First-principles data

porous organosilicate glass (SiCOH) with two methyl groups to three Si (modelled as Si27C18O45H54), one Xe atom, at one cell's bottleneck, centred 2.54 Å from the nearest atom of the undisturbed glass, closest contact Xe to H 2.84 Å / PBE0-D3(BJ) on r2SCAN+rVV10 geometries (remark: not checked against measurements; the glass is a bond-switching model) / overall permeation barrier along the optimal minimum-energy path (MEP) through the glass, referenced to the isolated gas species -0.13 eV / migration energy Em (deepest site to the peak of the lowest-barrier path across the glass) 0.21 eV
carbon-bridged OSG (SiCOH) with bridging CH2:O = 1:3 (model Si32C16O48H32), one H2O molecule, in the ring of 7 Si and 7 O forming one cell's limiting constriction, whose centre lies 2.32 Å from the nearest atom of the undistorted network, shortest contact 1.78 Å for H···O / r2SCAN on r2SCAN+rVV10 geometries (remark: not checked against measurements; the glass is a bond-switching model) / overall permeation barrier along the optimal minimum-energy path (MEP) through the glass, referenced to the isolated gas species 0.04 eV / migration energy Em (deepest site to the peak of the lowest-barrier path across the glass) 0.47 eV
a-SiN:H ([H] = 20 at.%, cell composition Si44N62H26), one Xe atom / r2SCAN+rVV10 (remark: not checked against measurements; the glass is a bond-switching model) / energy barrier for permeation from the gas phase to the highest saddle point on the most favourable path through the glass, median across 5 simulation cells 5.93 eV / E_perm incl. ZPE (top of easiest path through the glass vs. free gas, median of 5 cells) 5.95 eV
densified SiO2 glass, one CO2 molecule, in the ring of 8 Si and 8 O forming one cell's limiting constriction, whose centre lies 1.85 Å from the nearest atom of the undistorted network, shortest contact 2.39 Å for C···O / PBE0-D3(BJ) on r2SCAN+rVV10 geometries (remark: not checked against measurements; the glass is a bond-switching model) / overall permeation barrier along the optimal minimum-energy path (MEP) through the glass, referenced to the isolated gas species 2.21 eV / migration energy Em (deepest site to the peak of the lowest-barrier path across the glass) 2.15 eV
H-containing amorphous SiBCN (8 at.% H, simulated as Si28B24N54C8H10), one H2 molecule, bottleneck of a single cell, ring of 5 Si + 2 B + 7 N, center 1.68 Å from nearest unperturbed host atom, min. contact H–H 1.81 Å / PBE0-D3(BJ) on r2SCAN+rVV10 geometries (remark: not checked against measurements; the glass is a bond-switching model; for the intact gas, which may also react with the glass) / overall permeation barrier along the optimal minimum-energy path (MEP) through the glass, referenced to the isolated gas species 0.27 eV / migration energy Em (deepest site to the peak of the lowest-barrier path across the glass) 0.46 eV
SiCO glass without hydrogen (carbon content 9 at.%, represented by Si42C10O64), one CH4 molecule / r2SCAN+rVV10 (remark: not checked against measurements; the glass is a bond-switching model) / energy barrier for permeation from the gas phase to the highest saddle point on the most favourable path through the glass, median across 5 simulation cells 1.18 eV / E_perm incl. ZPE (top of easiest path through the glass vs. free gas, median of 5 cells) 1.32 eV / median percolation barrier for diffusion through 5 glass cells, each measured from its deepest site 1.55 eV / diffusion barrier including zero-point energy, from the lowest-energy site to the top of the easiest path through the glass (median over 5 cells) 1.65 eV
sp²-bonded amorphous BN, one Kr atom, bottleneck of one cell, ring atoms: 7 B and 7 N, center to nearest atom of unperturbed glass: 1.55 Å, shortest contact: 2.43 Å for Kr–B / r2SCAN on r2SCAN+rVV10 geometries (remark: not checked against measurements; the glass is a bond-switching model; bonds of the glass change) / overall permeation barrier along the optimal minimum-energy path (MEP) through the glass, referenced to the isolated gas species 5.07 eV / migration energy Em (deepest site to the peak of the lowest-barrier path across the glass) 4.99 eV
OSG network (SiCOH) of composition Si30C10O55H30 with a third as many CH3 groups as silicon atoms, one HCl molecule, at one supercell's bottleneck, with a closest H–H contact of 1.78 Å and its centre 1.48 Å from the nearest atom of the empty host / PBE0-D3(BJ) on r2SCAN+rVV10 geometries (remark: not checked against measurements; the glass is a bond-switching model; the top is approximate, as no saddle converged) / overall permeation barrier along the optimal minimum-energy path (MEP) through the glass, referenced to the isolated gas species -0.01 eV / migration energy Em (deepest site to the peak of the lowest-barrier path across the glass) 0.42 eV
amorphous hydrogenated silicon carbide (a-SiC:H) containing 42 at.% hydrogen (Si40C44H60 model), one CO2 molecule, bottleneck geometry for a single cell: centre to nearest atom of the empty glass 1.45 Å, shortest guest–glass separation O···H 2.07 Å / r2SCAN on r2SCAN+rVV10 geometries (remark: not checked against measurements; the glass is a bond-switching model; for the intact gas, which may also react with the glass; the barrier is only a lower bound for its path) / overall permeation barrier along the optimal minimum-energy path (MEP) through the glass, referenced to the isolated gas species 2.09 eV / migration energy Em (deepest site to the peak of the lowest-barrier path across the glass) 2.20 eV
amorphous Si36O75H6 cell representing SiO2 with one OH per six silicon atoms, one CO molecule, bottleneck geometry for a single cell: centre to nearest atom of the empty glass 2.35 Å, shortest guest–glass separation C···O 2.55 Å / rev-vdW-DF2 on r2SCAN+rVV10 geometries (remark: not checked against measurements; the glass is a bond-switching model; one of the path's saddles is unconfirmed, so the barrier may be too low) / overall permeation barrier along the optimal minimum-energy path (MEP) through the glass, referenced to the isolated gas species 0.40 eV / migration energy Em (deepest site to the peak of the lowest-barrier path across the glass) 0.72 eV
a-SiCN:H (39 at.% H, Si36N22C28H54), one Kr atom, bottleneck geometry for a single cell: centre to nearest atom of the empty glass 1.69 Å, shortest guest–glass separation Kr···H 2.72 Å / r2SCAN on r2SCAN+rVV10 geometries (remark: not checked against measurements; the glass is a bond-switching model) / overall permeation barrier along the optimal minimum-energy path (MEP) through the glass, referenced to the isolated gas species 0.55 eV / migration energy Em (deepest site to the peak of the lowest-barrier path across the glass) 0.62 eV
BPSG oxide with atomic ratios B/Si = 3/14 and P/Si = 2/14 (simulation cell Si28B6P4O75), one HCl molecule, one cell's bottleneck, ring composition 5 Si, 1 B, 1 P, 7 O, center 2.17 Å from the nearest unperturbed host atom, shortest guest–host distance 1.82 Å (H–O) / rev-vdW-DF2 on r2SCAN+rVV10 geometries (remark: not checked against measurements; the glass is a bond-switching model; for the intact gas, which may also react with the glass) / overall permeation barrier along the optimal minimum-energy path (MEP) through the glass, referenced to the isolated gas species 0.98 eV / migration energy Em (deepest site to the peak of the lowest-barrier path across the glass) 1.46 eV
amorphous phase of Ga2O3, one H2O molecule, bottleneck geometry for a single cell: centre to nearest atom of the empty glass 1.86 Å, shortest guest–glass separation H···O 1.37 Å / rev-vdW-DF2 on r2SCAN+rVV10 geometries (remark: not checked against measurements; a learned potential made the glass; for the intact gas, which may also react with the glass; the gas reacts beyond the saddle; one of the path's saddles is unconfirmed, so the barrier may be too low) / overall permeation barrier along the optimal minimum-energy path (MEP) through the glass, referenced to the isolated gas species 2.38 eV
amorphous Al2SiO5, one Ar atom, at one cell's bottleneck, in a ring of 5 Al and 5 O atoms, centred 1.04 Å from the nearest atom of the undisturbed glass, closest contact Ar to O 2.46 Å / rev-vdW-DF2 on r2SCAN+rVV10 geometries (remark: not checked against measurements; a learned potential made the glass; bonds of the glass change) / overall permeation barrier along the optimal minimum-energy path (MEP) through the glass, referenced to the isolated gas species 4.26 eV / migration energy Em (deepest site to the peak of the lowest-barrier path across the glass) 3.45 eV
a-SiCN:H (21 at.% H, Si46N32C26H28), one CH4 molecule, bottleneck in one glass model, ring made of 7 Si, 2 C and 5 N atoms, centred 0.42 Å from the nearest unperturbed host atom, closest guest–host contact H–Si at 1.86 Å / r2SCAN+rVV10 (remark: not checked against measurements; the glass is a bond-switching model; bonds of the glass change; for the intact gas, which may also react with the glass) / overall permeation barrier along the optimal minimum-energy path (MEP) through the glass, referenced to the isolated gas species 6.72 eV / migration energy Em (deepest site to the peak of the lowest-barrier path across the glass) 6.84 eV / ZPE-corrected minus uncorrected permeation barrier 0.19 eV
amorphous phase of InGaZnO4, one H2 molecule, one cell's bottleneck, ring composition 2 Ga, 1 In, 1 Zn, 4 O, center 1.75 Å from the nearest unperturbed host atom, shortest guest–host distance 1.88 Å (H–O) / r2SCAN+rVV10 (remark: not checked against measurements; a learned potential made the glass; for the intact gas, which may also react with the glass; a lower path may be missing) / overall permeation barrier along the optimal minimum-energy path (MEP) through the glass, referenced to the isolated gas species 1.76 eV / migration energy Em (deepest site to the peak of the lowest-barrier path across the glass) 1.58 eV / ZPE-corrected minus uncorrected permeation barrier 0.19 eV
FSG dielectric (SiOF) with [F] = 7 at.% (Si36F8O68), one Xe atom / PBE0-D3(BJ) on r2SCAN+rVV10 geometries (remark: not checked against measurements; the glass is a bond-switching model) / energy barrier for permeation from the gas phase to the highest saddle point on the most favourable path through the glass, median across 5 simulation cells 1.47 eV / median percolation barrier for diffusion through 5 glass cells, each measured from its deepest site 1.69 eV
amorphous phase of Al3O3N, one Ar atom, bottleneck geometry for a single cell: centre to nearest atom of the empty glass 1.33 Å, ring composition 6 Al, 1 N and 5 O, shortest guest–glass separation Ar···O 2.58 Å / PBE0-D3(BJ) on r2SCAN+rVV10 geometries (remark: not checked against measurements; a learned potential made the glass; bonds of the glass change; a lower path may be missing) / overall permeation barrier along the optimal minimum-energy path (MEP) through the glass, referenced to the isolated gas species 5.80 eV / migration energy Em (deepest site to the peak of the lowest-barrier path across the glass) 3.58 eV
amorphous phase of Si4O5N2, one NO molecule, at one cell's bottleneck, in a ring of 7 Si, 4 N and 3 O atoms, centred 1.99 Å from the nearest atom of the undisturbed glass, closest contact N to N 2.38 Å / rev-vdW-DF2 on r2SCAN+rVV10 geometries (remark: not checked against measurements; a learned potential made the glass; the search can miss sites where the gas takes an electron or reacts) / overall permeation barrier along the optimal minimum-energy path (MEP) through the glass, referenced to the isolated gas species 1.05 eV / migration energy Em (deepest site to the peak of the lowest-barrier path across the glass) 1.38 eV
amorphous phase of TiO2, one Ne atom, in the ring of 5 Ti and 5 O forming one cell's limiting constriction, whose centre lies 1.79 Å from the nearest atom of the undistorted network, shortest contact 2.18 Å for Ne···O / rev-vdW-DF2 on r2SCAN+rVV10 geometries (remark: not checked against measurements; a learned potential made the glass) / overall permeation barrier along the optimal minimum-energy path (MEP) through the glass, referenced to the isolated gas species 2.14 eV / migration energy Em (deepest site to the peak of the lowest-barrier path across the glass) 1.74 eV
H-containing amorphous SiOCN (11 at.% H, simulated as Si40O40N18C10H14), one H2O molecule / r2SCAN+rVV10 (remark: not checked against measurements; the glass is a bond-switching model; for the intact gas, which may also react with the glass; in some cells the top is approximate, as no saddle converged) / energy barrier for permeation from the gas phase to the highest saddle point on the most favourable path through the glass, median across 5 simulation cells 0.03 eV / E_perm incl. ZPE (top of easiest path through the glass vs. free gas, median of 5 cells) 0.11 eV / median percolation barrier for diffusion through 5 glass cells, each measured from its deepest site 0.83 eV / diffusion barrier including zero-point energy, from the lowest-energy site to the top of the easiest path through the glass (median over 5 cells) 0.82 eV
amorphous phase of Al2O3, one Ar atom, bottleneck geometry for a single cell: centre to nearest atom of the empty glass 2.03 Å, shortest guest–glass separation Ar···Al 2.37 Å / rev-vdW-DF2 on r2SCAN+rVV10 geometries (remark: not checked against measurements; a learned potential made the glass; bonds of the glass change; the gas only turns or shifts at the saddle) / overall permeation barrier along the optimal minimum-energy path (MEP) through the glass, referenced to the isolated gas species 4.74 eV / migration energy Em (deepest site to the peak of the lowest-barrier path across the glass) 2.85 eV
amorphous phase of AlN, one Kr atom, bottleneck geometry for a single cell: centre to nearest atom of the empty glass 0.98 Å, shortest guest–glass separation Kr···Al 2.46 Å / r2SCAN on r2SCAN+rVV10 geometries (remark: not checked against measurements; a learned potential made the glass; bonds of the glass change; a lower path may be missing) / overall permeation barrier along the optimal minimum-energy path (MEP) through the glass, referenced to the isolated gas species 9.57 eV / migration energy Em (deepest site to the peak of the lowest-barrier path across the glass) 5.62 eV
amorphous phase of Si3N4, one Kr atom / r2SCAN+rVV10 (remark: not checked against measurements; a learned potential made the glass; in some cells a lower path may be missing) / energy barrier for permeation from the gas phase to the highest saddle point on the most favourable path through the glass, median across 5 simulation cells 9.01 eV / E_perm incl. ZPE (top of easiest path through the glass vs. free gas, median of 5 cells) 9.04 eV / median percolation barrier for diffusion through 5 glass cells, each measured from its deepest site 7.04 eV / diffusion barrier including zero-point energy, from the lowest-energy site to the top of the easiest path through the glass (median over 5 cells) 7.04 eV
hydrogenated amorphous silicon, with 10% H (modelled as H12Si108), one CH4 molecule, at one cell's bottleneck, in a ring of 11 Si atoms, centred 2.05 Å from the nearest atom of the undisturbed glass, closest contact H to Si 1.78 Å / PBE0-D3(BJ) on r2SCAN+rVV10 geometries (remark: not checked against measurements; a learned potential made the glass; bonds of the glass change; a lower path may be missing) / overall permeation barrier along the optimal minimum-energy path (MEP) through the glass, referenced to the isolated gas species 4.81 eV / migration energy Em (deepest site to the peak of the lowest-barrier path across the glass) 5.06 eV
a-C:H (36 at.% H, C96H54), one HCl molecule, one cell's bottleneck, ring atoms: 17 C, center to nearest atom of undisturbed glass: 1.51 Å, shortest contact: H–C 1.92 Å / PBE0-D3(BJ) on r2SCAN+rVV10 geometries (remark: not checked against measurements; the glass is a bond-switching model; for the intact gas, which may also react with the glass) / overall permeation barrier along the optimal minimum-energy path (MEP) through the glass, referenced to the isolated gas species 2.40 eV / migration energy Em (deepest site to the peak of the lowest-barrier path across the glass) 2.69 eV